According to r2SCAN+D3(BJ), a sheet of delta-GaSe (space group P63mc) (1 layer) has an E_vac − E_VBM of 6.15 eV. In the lab, GaSe (phase not stated) shows an ionisation energy of 5.4 eV.

At the DFT-PBEsol level, a (101̄1) slab of BaCd₂Sb₂ (space group P3̄m1) (3.7-Å-thick slab) shows a nearest-neighbor distance averaged over all atoms of 2.918 Å, a z_max − z_min of the slab's atomic positions of 1.077 Å and a shortest interatomic contact of 2.799 Å.

At the MACE-MPA-0 (machine-learned potential) level, ordered Ga₀.₈Al₀.₂Sb₀.₂As₀.₈ (space group Cm) shows a formation enthalpy of -0.33 eV/atom.

According to PW91, a (112̄0) slab of InAlSe₃ (space group R3c) (13.3-Å-thick slab) has an E_vac − E_VBM of 5.89 eV.

At the PBE0 level, the point defect N_O (next to 2 Mg and 2 Ti) in MgZrTiO₅ (space group Amm2) (5% N doping) (remark: doubtful) shows a calculated largest spacing between adjacent energy levels near the Fermi level of 3.212 eV.

At the DFT-PBEsol level, a neutral O interstitial in InBAs2 (space group P3m1) (36-atom cell) shows a largest displacement magnitude among host-lattice atoms of 0.219 Å.

At the DFT-HSE06 level, GeS2 (space group P3221) shows a calculated bandgap of 2.66 eV. When GeS2 (amorphous) is measured, the optical gap is 3.07 eV.

According to DFT-r2SCAN, the point defect V_Zn⁰ in double perovskite Ba₂ZnMoO₆ (supercell size: 40 atoms, reference: pure elements) has an E_form of 6.50 eV.

At the PBE+D3(BJ) level, BiVC₂ (space group P3m1) shows an electronic DOS in a window of about ±0.2 eV centered on the Fermi energy of 0.501 states/eV per atom.

At the DFT-r2SCAN level, Ba₂PtH₆ (space group Cmce) (remark: doubtful: it includes the strain energy of another functional's geometry) shows a formation enthalpy of -0.65 eV/atom.

According to DFT-PBEsol, a (112̄0) slab of SnCSi₆ (space group R3m) (7.5-Å-thick slab) has an E_vac − EF of 4.55 eV.

At the r2SCAN+rVV10 level, the point defect S_P in LaNi₂P₂ (space group I4/mmm) (25% S doping) shows an electronic DOS in a window of about ±0.4 eV centered on the Fermi energy of 0.637 states/eV per atom.

According to DFT-PBE, a (111) slab of bcc Nb (8.6-Å-thick slab) has a specific surface energy of 2.39 J/m2. In experiments on Nb (Im-3m), the mean surface energy is 2.1 J/m² (high temperature, printed temperature unit doubtful).

At the DFT-PBE level, the point defect V_As⁰ (next to 4 Ga) in ordered In₀.₂₅Ga₀.₇₅As (space group Amm2) (supercell of 32 atoms) shows a calculated HOMO-LUMO gap of 0.000 eV.

According to PET-OMat-S (machine-learned potential), Hg₂As₃I (space group C2/c) has a Voigt–Reuss–Hill shear modulus of 12.31 GPa, a modulus of elasticity (Hill average) of 32.47 GPa, a VRH Poisson's ratio of 0.318, a polycrystalline longitudinal sound velocity of 2.521 km/s, an isotropic aggregate VS of 1.302 km/s and a Debye temperature from elastic constants of 141.8 K.

According to PET-OMat-S (machine-learned potential), Fe6Sn2GeSi3 (space group P-6m2) has a Voigt–Reuss–Hill shear modulus of 25.67 GPa, a modulus of elasticity (Hill average) of 72.19 GPa, a second-order elastic constant C11 of 204.3 GPa, a second-order elastic constant C12 of 200.9 GPa, a second-order elastic constant C13 of 48.84 GPa and a second-order elastic constant C33 of 193.2 GPa.

According to DFT (LDA), a (101̄0) slab of nickeline (NiAs) (space group P6₃/mmc) (15.6-Å-thick slab) (remark: doubtful: it includes the strain energy of another functional's geometry) has a specific surface energy of 1.12 J/m2.

According to PET-OMat-S+D3(BJ) (machine-learned potential), ordered Si₁.₅Ge₁.₅N₄ (space group Pm) has a formation enthalpy of -0.73 eV/atom.

At the DFT-PBEsol level, a (101̄1) slab of R8 Si (space group R3̄) (10.4 Å film with H-terminated surfaces) shows a CBM depth below vacuum of 3.93 eV.

At the r2SCAN+D4 level, ordered Ga₀.₆Al₀.₄P₀.₂As₀.₈ (space group R3m) (remark: doubtful: it includes the strain energy of another functional's geometry) shows a formation enthalpy of -0.53 eV/atom.

At the DFT-r2SCAN level, a (001) slab of LaB₁₂ (space group Fm3̄m) (7.6-Å-thick slab) shows an E_vac − EF of 4.67 eV.

At the BLYP level, Cd substituting for Sb in a sheet of ScGe2SbSe5 (1 in 4) (remark: doubtful: it includes the strain energy of another functional's geometry) shows an energy of substitution of -0.65 eV.

At the DFT (LDA) level, a (112̄0) slab of Ti₂CN (space group R3̄m) (8.9-Å-thick slab) shows a nearest-neighbor distance averaged over all atoms of 2.034 Å, a z_max − z_min of the slab's atomic positions of 7.514 Å and a shortest interatomic contact of 1.975 Å.

At the DFT-r2SCAN level, Nb substituting for Ti in FeB-type TiSi (space group Pnma) (25% Nb) (remark: doubtful: the average over energy may be far from the value at the Fermi level itself, and can even change the other way) shows an electronic DOS in a window of about ±0.4 eV centered on the Fermi energy of 0.429 states/eV per atom.